{"compound": "gas-phase dissociative ionization e⁻ + GaCl3(thf) → GaCl2(thf)⁺ + Cl + 2 e⁻", "system": "thf: tetrahydrofuran", "method": "r2SCAN-D4//ωB97X-D3(BJ)", "remark": "not checked against measurements", "thermochemical onset at 0 K [eV]": 10.83}
{"compound": "dissociative electron ionisation of an isolated CFI3 molecule giving neutral CFI2, I⁺ and 2 outgoing electrons", "method": "ωB97M-V//ωB97X-D3(BJ)", "thermochemical onset at 0 K [eV]": 12.10}
{"compound": "gas-phase dissociative electron attachment e⁻ + AlMe2(OiPr) → AlMe2⁻ + OiPr", "method": "CCSD(T)//ωB97X-D3(BJ)", "remark": "not checked against measurements", "thermochemical onset at 0 K [eV]": 4.20}
{"compound": "gas-phase ion-pair formation e⁻ + Hf(NH2)2(NMe2) → Hf(NH2)2⁺ + NMe2⁻ + e⁻", "method": "B2GP-PLYP-D3(BJ)//ωB97X-D3(BJ)", "remark": "not checked against measurements", "thermochemical onset at 0 K [eV]": 9.66}
{"compound": "Cl atom loss on electron ionization of gaseous MoH2Cl2 leaving a rearranged MoH2Cl⁺ cation and 2 free electrons", "method": "B2GP-PLYP-D3(BJ)//ωB97X-D3(BJ)", "remark": "not checked against measurements", "thermochemical onset at 0 K [eV]": 12.02}
{"compound": "gas-phase dissociative electron attachment e⁻ + W(NtBu)2(NMe2)2 → W(NtBu)2(NMe2)⁻ + NMe2", "method": "ωB97M-V//ωB97X-D3(BJ)", "remark": "not checked against measurements", "thermochemical onset at 0 K [eV]": 2.35}
{"compound": "the gas-phase dissociative ionization e⁻ + RuCp(CO) → RuCp⁺ + CO + 2 e⁻", "method": "ωB97M-V//ωB97X-D3(BJ)", "remark": "not checked against measurements", "thermochemical onset at 0 K [eV]": 7.88}
{"compound": "gas-phase dissociative electron attachment e⁻ + MoF5(NHtBu) → MoF4(NHtBu)⁻ + F", "method": "PBE0-D3(BJ)//ωB97X-D3(BJ)", "remark": "not checked against measurements", "thermochemical onset at 0 K [eV]": 0.78}
{"compound": "gas-phase ion-pair formation e⁻ + TeH(SiMe3) → TeH⁻ + SiMe3⁺ + e⁻", "method": "PBE0-D3(BJ)//ωB97X-D3(BJ)", "remark": "not checked against measurements", "thermochemical onset at 0 K [eV]": 7.14}
{"compound": "electron-induced dipolar dissociation of gaseous RuH(PF3)4 into H⁻ and Ru(PF3)4⁺", "method": "r2SCAN-D4//ωB97X-D3(BJ)", "remark": "not checked against measurements", "thermochemical onset at 0 K [eV]": 9.60}
{"compound": "gas-phase dissociative electron attachment e⁻ + TiMeCl → TiCl⁻ + CH3", "method": "ωB97M-V//ωB97X-D3(BJ)", "remark": "not checked against measurements", "thermochemical onset at 0 K [eV]": 1.59}
{"compound": "dissociative ionization of gaseous AsO(OH) to AsO⁺ + OH + 2e⁻ by electron impact", "method": "CCSD(T)//ωB97X-D3(BJ)", "remark": "not checked against measurements", "thermochemical onset at 0 K [eV]": 12.21}
{"compound": "the gas-phase dissociative electron attachment e⁻ + Ga(acac)2 → Ga(acac) + acac⁻", "system": "acac: acetylacetonato", "method": "PBE0-D3(BJ)//ωB97X-D3(BJ)", "remark": "not checked against measurements", "thermochemical onset at 0 K [eV]": -0.70}
{"compound": "gas-phase dissociative electron attachment e⁻ + Ir(C5Me5)(CO) → Ir(CO) + C5Me5⁻", "method": "B2GP-PLYP-D3(BJ)//ωB97X-D3(BJ)", "remark": "not checked against measurements; a ground state's spin is unsure", "thermochemical onset at 0 K [eV]": 2.21}
{"compound": "gas-phase ion-pair formation e⁻ + BMe(NMe2) → BMe⁺ + NMe2⁻ + e⁻", "method": "PBE0-D3(BJ)//ωB97X-D3(BJ)", "remark": "not checked against measurements", "thermochemical onset at 0 K [eV]": 12.46}
{"compound": "gas-phase ion-pair process e⁻ + Co(OAc)2 → Co(OAc)⁺ + OAc⁻ + e⁻", "method": "ωB97M-V//ωB97X-D3(BJ)", "remark": "not checked against measurements", "thermochemical onset at 0 K [eV]": 8.95}
{"compound": "SiBrI2⁺ + I + 2e⁻ channel in electron ionization of gaseous SiBrI3", "method": "CCSD(T)//ωB97X-D3(BJ)", "remark": "not checked against measurements", "thermochemical onset at 0 K [eV]": 10.10}
{"compound": "the gas-phase dissociative ionization e⁻ + MoO2(acac) → MoO(acac)⁺ + O + 2 e⁻", "system": "acac: acetylacetonato", "method": "r2SCAN-D4//ωB97X-D3(BJ)", "remark": "not checked against measurements", "thermochemical onset at 0 K [eV]": 13.19}
{"compound": "the gas-phase dissociative ionization e⁻ + TiCpCl3 → TiCpCl2 + Cl⁺ + 2 e⁻", "method": "ωB97M-V//ωB97X-D3(BJ)", "remark": "not checked against measurements", "thermochemical onset at 0 K [eV]": 16.38}
{"compound": "gas-phase dissociative ionization e⁻ + BEtCl → BCl⁺ + C2H5 + 2 e⁻", "method": "CCSD(T)//ωB97X-D3(BJ)", "remark": "not checked against measurements", "thermochemical onset at 0 K [eV]": 12.47}
{"compound": "electron-induced dipolar dissociation of gaseous NiClBr into Cl⁻ and NiBr⁺", "method": "ωB97M-V//ωB97X-D3(BJ)", "remark": "not checked against measurements; a ground state's spin is unsure", "thermochemical onset at 0 K [eV]": 9.07}
{"compound": "dissociative electron ionisation of an isolated RhH(CO) molecule giving neutral Rh(CO), H⁺ and 2 outgoing electrons", "method": "ωB97M-V//ωB97X-D3(BJ)", "remark": "not checked against measurements; unsure, as CCSD(T) disagrees", "thermochemical onset at 0 K [eV]": 16.09}
{"compound": "dissociative electron ionisation of an isolated SiFCl molecule giving neutral SiF, Cl⁺ and 2 outgoing electrons", "method": "r2SCAN-D4//ωB97X-D3(BJ)", "remark": "not checked against measurements", "thermochemical onset at 0 K [eV]": 17.68}
{"compound": "gas-phase ion-pair formation e⁻ + ScH(vinyl)2 → Sc(vinyl)2⁺ + H⁻ + e⁻", "method": "B2GP-PLYP-D3(BJ)//ωB97X-D3(BJ)", "remark": "not checked against measurements", "thermochemical onset at 0 K [eV]": 8.17}